DFT results

Calculations on the isolated neutral Sc–Ru diatomic system (energy: CM frame, scattering: classical, potential: repulsive part, state: lowest found) with scalar-relativistic ωB97M-V (remark: not checked against measurements) yield a diffusion cross-section Q⁽¹⁾ at E = 100 eV of 3.63 Å², a diffusion cross-section Q⁽¹⁾ at E = 300 eV of 2.36 Å², a diffusion cross-section Q⁽¹⁾ at E = 1000 eV of 1.33 Å² and a diffusion cross-section Q⁽¹⁾ at E = 3000 eV of 0.670 Å².
With scalar-relativistic Hartree-Fock, we obtain for an isolated pair of neutral O and Te atoms (lowest electronic state found, classical scattering by the repulsive part of the potential, by centre-of-mass energy) (remark: not checked against measurements) a diffusion cross-section Q⁽¹⁾ at E = 100 eV of 3.21 Å², a diffusion cross-section Q⁽¹⁾ at E = 300 eV of 1.90 Å², a diffusion cross-section Q⁽¹⁾ at E = 1000 eV of 0.919 Å² and a diffusion cross-section Q⁽¹⁾ at E = 3000 eV of 0.417 Å².
With scalar-relativistic PBE0, we obtain for an isolated pair of neutral Se and Kr atoms (lowest electronic state found, classical scattering by the repulsive part of the potential, by centre-of-mass energy) (remark: not checked against measurements) a diffusion cross-section Q⁽¹⁾ at E = 100 eV of 4.53 Å², a diffusion cross-section Q⁽¹⁾ at E = 300 eV of 2.74 Å², a diffusion cross-section Q⁽¹⁾ at E = 1000 eV of 1.45 Å² and a diffusion cross-section Q⁽¹⁾ at E = 3000 eV of 0.762 Å².
With scalar-relativistic LDA, we obtain for the isolated neutral Si–Ru diatomic system (energy: CM frame, scattering: classical, potential: repulsive part, state: lowest found) (remark: not checked against measurements) a diffusion cross-section Q⁽¹⁾ at E = 100 eV of 3.53 Å², a diffusion cross-section Q⁽¹⁾ at E = 300 eV of 2.22 Å², a diffusion cross-section Q⁽¹⁾ at E = 1000 eV of 1.11 Å² and a diffusion cross-section Q⁽¹⁾ at E = 3000 eV of 0.537 Å².
Calculations on the isolated neutral Ar–Kr diatomic system (energy: CM frame, scattering: classical, potential: repulsive part, state: lowest found) with scalar-relativistic MP2 (remark: the same calculation in r2SCAN missed its lab check on noble gases' repulsion below 80 eV) yield a diffusion cross-section Q⁽¹⁾ at E = 100 eV of 4.45 Å², a diffusion cross-section Q⁽¹⁾ at E = 300 eV of 2.50 Å² and a diffusion cross-section Q⁽¹⁾ at E = 1000 eV of 1.17 Å².
With scalar-relativistic ωB97M-V, we obtain for the isolated neutral Sr–Os diatomic system (energy: CM frame, scattering: classical, potential: repulsive part, state: lowest found) (remark: not checked against measurements) a diffusion cross-section Q⁽¹⁾ at E = 100 eV of 4.88 Å², a diffusion cross-section Q⁽¹⁾ at E = 300 eV of 3.25 Å², a diffusion cross-section Q⁽¹⁾ at E = 1000 eV of 1.89 Å² and a diffusion cross-section Q⁽¹⁾ at E = 3000 eV of 1.04 Å².
Calculations on the isolated neutral Sr–Ta diatomic system (energy: CM frame, scattering: classical, potential: repulsive part, state: lowest found) with scalar-relativistic MP2 (remark: not checked against measurements; less sure, as one determinant describes the pair poorly) yield a diffusion cross-section Q⁽¹⁾ at E = 100 eV of 5.03 Å², a diffusion cross-section Q⁽¹⁾ at E = 300 eV of 3.23 Å² and a diffusion cross-section Q⁽¹⁾ at E = 1000 eV of 1.83 Å².
Calculations on the isolated neutral C–Au diatomic system (energy: CM frame, scattering: classical, potential: repulsive part, state: lowest found) with scalar-relativistic ωB97M-V (remark: not checked against measurements) yield a diffusion cross-section Q⁽¹⁾ at E = 100 eV of 2.69 Å², a diffusion cross-section Q⁽¹⁾ at E = 300 eV of 1.65 Å², a diffusion cross-section Q⁽¹⁾ at E = 1000 eV of 0.840 Å² and a diffusion cross-section Q⁽¹⁾ at E = 3000 eV of 0.391 Å².
Calculations on the isolated neutral Cl–Cr diatomic system (energy: CM frame, scattering: classical, potential: repulsive part, state: lowest found) with scalar-relativistic PBE0 (remark: not checked against measurements) yield a diffusion cross-section Q⁽¹⁾ at E = 100 eV of 3.15 Å², a diffusion cross-section Q⁽¹⁾ at E = 300 eV of 1.86 Å², a diffusion cross-section Q⁽¹⁾ at E = 1000 eV of 0.920 Å² and a diffusion cross-section Q⁽¹⁾ at E = 3000 eV of 0.421 Å².
Calculations on an isolated pair of neutral W and Re atoms (lowest electronic state found, classical scattering by the repulsive part of the potential, by centre-of-mass energy) with scalar-relativistic LDA (remark: not checked against measurements) yield a diffusion cross-section Q⁽¹⁾ at E = 100 eV of 4.90 Å², a diffusion cross-section Q⁽¹⁾ at E = 300 eV of 3.44 Å², a diffusion cross-section Q⁽¹⁾ at E = 1000 eV of 2.12 Å² and a diffusion cross-section Q⁽¹⁾ at E = 3000 eV of 1.27 Å².
With scalar-relativistic ωB97M-V, we obtain for the isolated neutral Sr–Xe diatomic system (energy: CM frame, scattering: classical, potential: repulsive part, state: lowest found) (remark: not checked against measurements) a diffusion cross-section Q⁽¹⁾ at E = 100 eV of 6.25 Å², a diffusion cross-section Q⁽¹⁾ at E = 300 eV of 3.65 Å², a diffusion cross-section Q⁽¹⁾ at E = 1000 eV of 1.91 Å² and a diffusion cross-section Q⁽¹⁾ at E = 3000 eV of 1.01 Å².
With scalar-relativistic LDA, we obtain for an isolated pair of neutral S and As atoms (lowest electronic state found, classical scattering by the repulsive part of the potential, by centre-of-mass energy) (remark: not checked against measurements) a diffusion cross-section Q⁽¹⁾ at E = 100 eV of 3.48 Å², a diffusion cross-section Q⁽¹⁾ at E = 300 eV of 2.02 Å², a diffusion cross-section Q⁽¹⁾ at E = 1000 eV of 1.02 Å² and a diffusion cross-section Q⁽¹⁾ at E = 3000 eV of 0.486 Å².
Calculations on the isolated neutral Mg–Br diatomic system (energy: CM frame, scattering: classical, potential: repulsive part, state: lowest found) with scalar-relativistic CCSD(T) (remark: not checked against measurements) yield a diffusion cross-section Q⁽¹⁾ at E = 100 eV of 3.35 Å².
With scalar-relativistic ωB97M-V, we obtain for the isolated neutral B–Hf diatomic system (energy: CM frame, scattering: classical, potential: repulsive part, state: lowest found) (remark: not checked against measurements) a diffusion cross-section Q⁽¹⁾ at E = 100 eV of 2.48 Å², a diffusion cross-section Q⁽¹⁾ at E = 300 eV of 1.45 Å², a diffusion cross-section Q⁽¹⁾ at E = 1000 eV of 0.698 Å² and a diffusion cross-section Q⁽¹⁾ at E = 3000 eV of 0.318 Å².
Calculations on the isolated neutral C–P diatomic system (energy: CM frame, scattering: classical, potential: repulsive part, state: lowest found) with scalar-relativistic PBE0 (remark: not checked against measurements) yield a diffusion cross-section Q⁽¹⁾ at E = 100 eV of 1.92 Å², a diffusion cross-section Q⁽¹⁾ at E = 300 eV of 0.951 Å², a diffusion cross-section Q⁽¹⁾ at E = 1000 eV of 0.391 Å² and a diffusion cross-section Q⁽¹⁾ at E = 3000 eV of 0.145 Å².
Calculations on an isolated pair of neutral Be and Nb atoms (lowest electronic state found, classical scattering by the repulsive part of the potential, by centre-of-mass energy) with scalar-relativistic r²SCAN (remark: not checked against measurements) yield a diffusion cross-section Q⁽¹⁾ at E = 100 eV of 2.23 Å², a diffusion cross-section Q⁽¹⁾ at E = 300 eV of 1.20 Å², a diffusion cross-section Q⁽¹⁾ at E = 1000 eV of 0.529 Å² and a diffusion cross-section Q⁽¹⁾ at E = 3000 eV of 0.212 Å².
With scalar-relativistic Hartree-Fock, we obtain for the isolated neutral Ba–Lu diatomic system (energy: CM frame, scattering: classical, potential: repulsive part, state: lowest found) (remark: not checked against measurements) a diffusion cross-section Q⁽¹⁾ at E = 100 eV of 6.06 Å², a diffusion cross-section Q⁽¹⁾ at E = 300 eV of 3.78 Å², a diffusion cross-section Q⁽¹⁾ at E = 1000 eV of 2.12 Å² and a diffusion cross-section Q⁽¹⁾ at E = 3000 eV of 1.19 Å².
With scalar-relativistic MP2, we obtain for the isolated neutral Li–Cl diatomic system (energy: CM frame, scattering: classical, potential: repulsive part, state: lowest found) (remark: not checked against measurements) a diffusion cross-section Q⁽¹⁾ at E = 100 eV of 1.49 Å², a diffusion cross-section Q⁽¹⁾ at E = 300 eV of 0.692 Å² and a diffusion cross-section Q⁽¹⁾ at E = 1000 eV of 0.260 Å².
With scalar-relativistic MP2, we obtain for the isolated neutral Li–N diatomic system (energy: CM frame, scattering: classical, potential: repulsive part, state: lowest found) (remark: not checked against measurements) a diffusion cross-section Q⁽¹⁾ at E = 100 eV of 0.744 Å², a diffusion cross-section Q⁽¹⁾ at E = 300 eV of 0.332 Å², a diffusion cross-section Q⁽¹⁾ at E = 1000 eV of 0.112 Å² and a diffusion cross-section Q⁽¹⁾ at E = 3000 eV of 0.0307 Å².
With scalar-relativistic MP2, we obtain for the isolated neutral Tc–La diatomic system (energy: CM frame, scattering: classical, potential: repulsive part, state: lowest found) (remark: not checked against measurements; less sure, as one determinant describes the pair poorly; far from CCSD(T), as second order isn't enough) a diffusion cross-section Q⁽¹⁾ at E = 1000 eV of 1.96 Å² and a diffusion cross-section Q⁽¹⁾ at E = 3000 eV of 1.07 Å².
With scalar-relativistic MP2, we obtain for an isolated pair of neutral S and Br atoms (lowest electronic state found, classical scattering by the repulsive part of the potential, by centre-of-mass energy) (remark: not checked against measurements) a diffusion cross-section Q⁽¹⁾ at E = 100 eV of 3.81 Å², a diffusion cross-section Q⁽¹⁾ at E = 300 eV of 2.22 Å² and a diffusion cross-section Q⁽¹⁾ at E = 1000 eV of 1.08 Å².
Calculations on the isolated neutral Ni–Te diatomic system (energy: CM frame, scattering: classical, potential: repulsive part, state: lowest found) with scalar-relativistic CCSD(T) (remark: not checked against measurements; less sure, as one determinant describes the pair poorly) yield a diffusion cross-section Q⁽¹⁾ at E = 100 eV of 4.32 Å².
With scalar-relativistic MP2, we obtain for the isolated neutral Y–Sb diatomic system (energy: CM frame, scattering: classical, potential: repulsive part, state: lowest found) (remark: not checked against measurements; less sure, as one determinant describes the pair poorly) a diffusion cross-section Q⁽¹⁾ at E = 100 eV of 5.54 Å², a diffusion cross-section Q⁽¹⁾ at E = 300 eV of 3.40 Å², a diffusion cross-section Q⁽¹⁾ at E = 1000 eV of 1.87 Å² and a diffusion cross-section Q⁽¹⁾ at E = 3000 eV of 0.994 Å².
With scalar-relativistic r²SCAN, we obtain for the isolated neutral Mn–Rh diatomic system (energy: CM frame, scattering: classical, potential: repulsive part, state: lowest found) (remark: not checked against measurements) a diffusion cross-section Q⁽¹⁾ at E = 100 eV of 3.68 Å², a diffusion cross-section Q⁽¹⁾ at E = 300 eV of 2.38 Å², a diffusion cross-section Q⁽¹⁾ at E = 1000 eV of 1.36 Å² and a diffusion cross-section Q⁽¹⁾ at E = 3000 eV of 0.727 Å².